| Compound | Symmetry | System | Theory | Remark | Result |
|---|---|---|---|---|---|
| cubic LuSc$_{3}$S$_{4}$ | Pm-3m | - | PBE | - | density of states within about 0.4 eV of the Fermi level 0.515 states/eV per atom; shear modulus (Hill average) 52.63 GPa; Young's modulus (Hill average) 134.2 GPa; highest zone-centre vibration of the computed cell 317.6 cm⁻¹; energy of mixing from ScS and LuS in the Fm-3m structure 3.946 meV/atom; Poisson's ratio (Hill average) 0.275 |
| tetragonal SrPdZnSi$_{2}$ | I-4m2 | gold substituting for zinc, 1/5 substitution | revPBE | - | density of states within about 0.4 eV of the Fermi level 0.345 states/eV per atom |
| rhombohedral Cu$_{2}$IrOsO$_{6}$ | R-3 | - | WC | - | density of states within about 0.4 eV of the Fermi level 0.680 states/eV per atom |
| trigonal ZrSeTe | P3m1 | neutral selenium vacancy, simulation box of 27 atoms | LDA | - | density of states within about 0.4 eV of the Fermi level 0.379 states/eV per atom |
| Co2B | I4/mcm | Pd substituting for Co, 25% Pd | PW91 | - | density of states within about 0.4 eV of the Fermi level 1.042 states/eV per atom; spin polarisation near the Fermi level -50.85 %; net spin moment of the cell 2.857 μB; largest spin moment on one atom 0.975 μB |
| hexagonal ReB$_{2}$ | - | - | TPSS | - | density of states within about 0.4 eV of the Fermi level 0.221 states/eV per atom |
| TaNbMo2Ir4Si4 | Pm | - | PBEsol | - | density of states within about 0.4 eV of the Fermi level 0.528 states/eV per atom; spin polarisation near the Fermi level 1.81 %; largest spin moment on one atom 0.344 μB; energy of mixing from TaMoIr2Si2 and NbMoIr2Si2 in the Pmc21 structure -0.381 meV/atom |
| NbMo2WS3Se5 | Pm | - | r2SCAN+rVV10 | doubtful | density of states within about 0.4 eV of the Fermi level 0.246 states/eV per atom |
| tetragonal SrAl$_{4}$ | I4/mmm | neutral nitrogen interstitial, simulation box of 25 atoms | LAK | - | density of states within about 0.4 eV of the Fermi level 0.217 states/eV per atom |
| hexagonal Hf$_{5}$Ge$_{3}$ | P6$_{3}$/mcm | aluminum substituting for germanium, 16.7% Al substitution | PBE | - | density of states within about 0.4 eV of the Fermi level 0.523 states/eV per atom |
| cubic RhTe$_{2}$ | Pa-3 | - | LDA | - | density of states within about 0.4 eV of the Fermi level 0.638 states/eV per atom |
| monoclinic HfSnTeS$_{3}$ | Pm | - | LDA | - | density of states within about 0.4 eV of the Fermi level 0.235 states/eV per atom; energy of mixing from HfSnS4 and HfSnTe4 in the P2/m structure -9.602 meV/atom |
| monoclinic TaWMo$_{2}$S$_{5}$Se$_{3}$ | Pm | - | r2SCAN+rVV10 | doubtful | density of states within about 0.4 eV of the Fermi level 0.236 states/eV per atom |
| triclinic Pt$_{2}$PbO$_{4}$ | P-1 | tin substituting for platinum (site 3 of 4), 1/8 substitution | PBE | - | density of states within about 0.4 eV of the Fermi level 0.213 states/eV per atom |
| Ca3VCAs2 | P-6m2 | Ta substituting for V, 1 in 4 | PW91 | - | density of states within about 0.4 eV of the Fermi level 0.700 states/eV per atom; spin polarisation near the Fermi level 7.06 %; net spin moment of the cell 6.368 μB; largest spin moment on one atom 1.699 μB |
| lautite (CuAsS) | Pnma | zinc substituting for copper, 12.5% Zn substitution | r2SCAN | - | density of states within about 0.4 eV of the Fermi level 0.105 states/eV per atom |